Simulation summary

L12 AgPt3 (No. 221) by PBE (remark: doubtful: it includes the strain energy of another functional's geometry) → mixing enthalpy (reference states: Pt and Ag, both in space group Fm-3m) 27.20 meV per atom